Calculated properties

Formula	Symmetry	Case	Method	Remark	Result
vacuum-separated Hf0.5Zr0.5O2 (111) slab containing 6 cation planes and constructed from the non-centrosymmetric orthorhombic structure (space group Pca2_1)	-	polar axis c, Hf and Zr in alternate planes, with 1 × (OH⁻ added on the positive face and H⁺ added on the negative face), doped with 1 Ge for Hf per 45 Å² cell, dopants in the middle layers	LDA on r2SCAN+rVV10 geometries	not checked against measurements	solution energy E_sol of Ge from rutile-type GeO2, with release of monoclinic HfO2 1.130 eV per Ge
rhombohedral lanthanum aluminate	R-3c	Pd_Al	G₀W₀@r2SCAN + r2SCAN relaxation energies	less sure for a partly filled d or f shell; r2SCAN misplaces the host's 4f levels; the host's gap may be too narrow; not converged with the cell's size; not checked against measurements	charge-state transition level (+/0) referenced to the VBM 2.79 eV
amorphous Ga-Zn-O with Ga:Zn = 1:5	-	O atom (bonded to 4 Zn; 3.17 Å from the defect) at an O vacancy (charge 0; the missing O was bonded to 4 Zn; nearest metals Zn at 1.6 Å, Zn at 1.7 Å, Zn at 1.7 Å, Zn at 2.0 Å and Zn at 3.1 Å)	HSE06 on r2SCAN geometries	such values missed their lab check; a learned potential made the glass	oxygen-17 quadrupolar coupling C_Q -2.36 MHz
Si(001) with an overlayer of SiO2	-	Si atom (bonded to 4 Si at 2.35 to 2.54 Å; 4.2 Å from the defect's centre; 6.6 Å into the Si from the other interface) at interstitial H (charge -1; 8.9 Å into the Si from the interface) in a stack	HSE06 ΔSCF	atoms' shifts narrowly missed their lab check; one small model of the interface; the frozen core made Si's shifts 12% too large in test molecules	Si 2p chemical shift relative to the same atom in the absence of the defect -0.78 eV
O vacancy with added H and F near the interface of Al2O3 on GaN(0001)	-	0.8 Å into the amorphous Al2O3 from interface 1, the Ga face, (0001), of GaN against Al2O3	HSE06	one site in one model; shallow levels aren't counted	thermodynamically stable charge state for EF at the GaN valence band maximum 2 e; stable defect charge state at EF = EC of GaN 0.00 e
2H-WS2 (space group P63/mmc) with Se replacing 2.08% of the S atoms (7.7×10²⁰ cm⁻³)	-	bulk layered crystal, periodic array of neutral dopants, at the undoped r2SCAN+rVV10 lattice, no spin-orbit coupling	LAK on r2SCAN+rVV10 geometries	the same calculation in HSE06 missed its lab check	calculated bandgap shift upon doping, measured between the host-like band edges -0.007 eV
bare m-WO3(001) surface	-	etch step CF4(g) → CF3 (on 1 O) + F (on 1 W) (CF4 breaking its C-F bond), 1.08 nm² cell	RPBE//r2SCAN+rVV10	not checked against measurements	adsorption energy before reaction (negative if bound) 0.29 eV; energy of reaction, separated reactants to product 0.88 eV
aqueous complexation reaction Fe(CN)2(H2O)4⁺ + CN⁻ = Fe(CN)3(H2O)3⁰ + H2O	-	ligand, in any protonation state: cyanide	PBE0-D3(BJ)/SMD//B3LYP-D4 with no outer waters	the same calculation in ωB97M-V/SMD missed its lab check; the method's mean absolute error on like measurements is 10.0 log units	base-10 logarithm of the binding constant K at 25 °C 20.1
pristine Ni(111)	-	ordered monolayer of the thiol C12H26S (R-SH → RS* + ½ H2, R = dodecyl), 5.5 molecules per nm², 2 per cell	rev-vdW-DF2	this kind of calculation missed its lab check; such tilts were far too large; not fully relaxed	average inclination of the tails to the substrate normal 22.5 degrees
tetragonal strontium titanate	I4/mcm	Co_Ti, charge 0, spin 1/2, about C1 symmetry, nucleus: Co with 6 O at 1.82 to 1.95 Å, part of the defect and with the most spin	DD-PBE0 on HSE06 geometries	not checked against measurements; some of the distortion may be the host's own	cobalt-59 electric quadrupole coupling constant eQV_zz/h -154 MHz
amorphous phase of ZrSiO4	-	one N2 molecule	PBE0-D3(BJ) on r2SCAN+rVV10 geometries	not checked against measurements; a learned potential made the glass; in some cells what the saddle joins is unconfirmed, or the barrier is only a lower bound for its path	median Ea for permeation (highest transition state on the easiest route through the glass vs. the free gas, n = 5 cells) 2.36 eV; energy barrier for diffusion along the easiest path through the glass (highest point minus lowest-energy site, median of 5 supercells) 2.20 eV
O vacancy with 2 H atoms added near the interface between orthorhombic Hf0.5Zr0.5O2(100) and amorphous Al2O3	-	0.0 Å into the amorphous Al2O3 from interface 1	HSE06	one site in one model	net spin moment, q = -2 0.00 μB
zero-bias MIM junction of FE Hf0.5Zr0.5O2(001) (Pca2_1) with Ta(110) on both sides	-	8 cation planes thick, ordered alloy, bcc Ta strained to fit the film, abrupt single-domain model, polarization counted from cubic fluorite, polarized from bottom to top, with one O moved from the film's outermost layer into the electrode at the bottom interface, one per 79 Å², neutral cell	r2SCAN+rVV10	this method missed its lab check	O transfer energy from the film into the electrode 0.88 eV
clean InAs(110) surface	-	surface In atom (bonded to 3 As, and to N of the adsorbate; 0.3 Å below the adsorbate-free surface's top heavy atom; one of 2 alike) beside the adsorbed product of the step N2H4 → NHNH2* + H* (N2H4 dissociates at a bond to H), coverage 0.64 per nm²	PBEsol ΔSCF on r2SCAN+rVV10 geometries	its lab check passed, but had no case like this; its calibration, in a metal, may not carry over; the product may have lower forms	BE(In 3d5/2) relative to E_vac of the surface prior to adsorption (single-line experimental calibration) 448.88 eV
corundum (alumina)	-	C_Al–Mg_Al, charge -1, spin 1/2, about C1 symmetry, nucleus: Al with 6 O at 1.82 to 2.12 Å, 3.18 Å from the atom with the most spin	DD-PBE0 on HSE06 geometries	-	e²qQ/h of ²⁷Al 5.51 MHz; Voronoi spin population of the atom 0.009 electrons
zinc-blende gallium antimonide	-	v_Ga–H_i, charge -2, C3v symmetry, local vibrational mode: the highest of 2, mainly a stretch of Sb-H	HSE06 at r2SCAN's lattice	-	harmonic vibrational frequency (64-site supercell, single k-point) 1893 cm^-1
monoclinic gallium oxide	-	F_O–Li_Ga, charge +2, spin 3/2, on the Ga site with 4 O at a mean 1.84 Å and the O site with 4 Ga at a mean 2.01 Å, about Cs symmetry, nucleus: Ga with 4 O at 1.82 to 1.89 Å, 3.55 Å from the atom with the most spin, mean of 2 alike	PBEsol on HSE06 geometries	the ground state is unsure; the isotropic part lacks core polarization	A_iso(⁶⁹Ga) -23.9 MHz; b(⁶⁹Ga) (axial hf term, A∥ = a + 2b) 0.46 MHz
Rh atom at the [1-210]-axis symmetric tilt grain boundary on the (10-12) plane of hcp Ru	-	one solute atom per 0.69 nm²	r2SCAN	not checked against measurements	solute segregation energy at the fracture surface, lowest-energy site of both surfaces, relative to a substitutional site in bulk Ru (negative means attraction to the surface) -0.40 eV
a-Si3N4 (4.3 F nm⁻², 4.3 NH nm⁻²)	-	etch step (*N)2(*NH)SiF + HF(g) + H2O(g) → (*N)2SiF2···*NH2 + H2O(g) (HF adding across the Si-N back bond (to *NH), with H2O as the proton's relay), at the Si that starts bonded to F at 1.59, N at 1.69, N at 1.80 and N at 1.84 Å, 1.16 nm² cell	r2SCAN+rVV10	its edge-sharing tetrahedra may be unusually reactive; one patch of a glass that a learned potential made; one site of one small amorphous model; other bonds change too; the surface is metastable, as it has a lower form	zero-point energy correction to the reaction energy from separated reactants to separated products 0.15 eV
Ge(001) with an overlayer of Al2O3	-	O atom (bonded to 1 Al at 1.90 Å and 2 Ge at 1.90 to 1.91 Å; 4.2 Å from the defect's centre; 0.6 Å into the amorphous Al2O3 from the interface) at a Ge dangling bond (backed by three Ge) with N in place of the Ge (charge 0; 1.2 Å into the Ge from the interface) in a stack	HSE06 ΔSCF	atoms' shifts narrowly missed their lab check; one small model of the interface	O 1s binding energy shift relative to the average inside the defect-free amorphous Al2O3 0.65 eV
SiH3(NiPr2) adsorbed on Si(110), with one H on each top Si atom	-	coverage 0.80 per nm², intact	HSE06-D3//r2SCAN+rVV10	not checked against measurements	adsorption energy E_ads (negative = exothermic) -0.55 eV
amorphous In-Zn-O with In:Zn = 5:1	-	O atom (neighbours In at 2.11 Å (which has 5 O), In at 2.16 Å (6 O), In at 2.31 Å (6 O), In at 2.36 Å (6 O)), defect-free, quenched sample 3, 1 eV broadening, energy scale calibrated to ZnO's measured peak	r2SCAN with half a core hole	not checked against measurements; a learned potential made the glass	O K-edge XAS peak cross-section (1st of 2 peaks) 1.19 Mb; peak absorption cross section at the oxygen K edge (2nd peak out of 2) 1.03 Mb
single Nb adatom at a close-packed step of Ag(100)	-	-	transition-state theory on RPBE with r2SCAN+rVV10's prefactor	the same calculation in r2SCAN+rVV10 missed its lab check on barriers; the adatom is metastable, as it's lower once it enters or rearranges the surface	rate constant k(25 °C) per path for terrace hops 440 s⁻¹; rate constant k(100 °C) per path for terrace hops 41000 s⁻¹; rate constant k(250 °C) per path for terrace hops 7.3e+06 s⁻¹; rate constant k(400 °C) per path for terrace hops 1.3e+08 s⁻¹
wurtzite gallium nitride	-	Cd_Ga–Mg_Ga, charge -1, spin 1/2, about Cs symmetry, nucleus: Ga with 4 N at 1.91 to 1.95 Å, 1.91 Å from the atom with the most spin, mean of 2 alike	r2SCAN on HSE06 geometries	-	e²qQ/h for ⁶⁹Ga 8.34 MHz; Voronoi spin population of the atom -0.006 electrons